Simulation summary

PdCoO2(01-15) [R-3m]/GeS(100) [Pnma] interface by r²SCAN+rVV10 with HSE06 band edges (remark: this method failed a lab check: a barrier's change between two metals on one substrate) -> electron barrier 0.52 eV, hole barrier 1.17 eV
Sn on ZnTe(001) by DFT (r2SCAN) -> interface energy 0.45 J/m²
YAlO3(110) [Pnma] grown on Ru(0001) [P63/mmc] by r²SCAN+rVV10 (remark: an idealized interface; this method failed its lab check) -> inverse interface capacitance with relaxed ions -1.1 m²/F, added equivalent oxide thickness with relaxed ions -0.4 Å
Tb(0001) [P63/mmc] grown on Pd2B(110) [Pnnm] by r²SCAN+rVV10 -> work of separation 3.37 J/m², shortest distance across 2.76 Å, contact potential -0.97 eV
ZrGeO4(001) [I41/a] grown on In2O3(100) [Ia-3] by r²SCAN+rVV10 -> work of separation 1.59 J/m², shortest distance across 1.98 Å, interface dipole -0.46 eV
ScCu2Ga on BAs(110) by r²SCAN with HSE06 band edges (remark: this method failed its lab check) -> electron barrier 1.54 eV, hole barrier 0.22 eV
Co2Si(001) [Pnma] grown on CuAlO2(11-20) [P63/mmc] by r²SCAN+rVV10 (remark: this method failed a lab check: work of separation) -> work of separation 1.49 J/m²
Ca(111) on Ta-ended Ta2N(10−11) (ε-Fe2N structure) by r²SCAN+rVV10 -> work of separation 2.51 J/m², work of adhesion (at most twice the metal's surface energy) 1.12 J/m², contact angle 0 degrees, spacing 1.88 Å
1L-HfSeS/1L-MoTe2 by r²SCAN+rVV10 -> binding energy 15.44 meV/Å², spacing 3.586 Å, interface dipole 0.114 eV
InAs/CdSe on GaSb(110) by HSE06 + SOC (remark: this method failed a lab check: barrier for electrons) -> electron barrier from the first layer into the second 0.310 eV
monolayer antimonene on Cu(111) by r²SCAN+rVV10 with HSE06 band edges (remark: this method failed a lab check: a barrier's change between two contacts, against spectra) -> electron barrier 0.668 eV, hole barrier 0.801 eV
Nb3Te(110) [Pm-3n] grown on Lu2WO6(001) [P2/c] by r²SCAN+rVV10 -> shortest distance across 2.06 Å, interface dipole -0.36 eV